DFT results

formula & space group & case & theory & theoretical band gap [eV] \\
\hline
M'-LuTaO4 & P2/c & - & PBEsol & 3.98 \\
HfPt₇ & Fm3̄m & - & HSE12+SOC & 0.00 \\
BeMg₂O₃ & Imm2 & - & r2SCAN & 4.90 \\
ordered In₀.₂Ga₀.₈Sb & R3m & +1.2% (0001) biaxial strain & PBE0 & 0.81 \\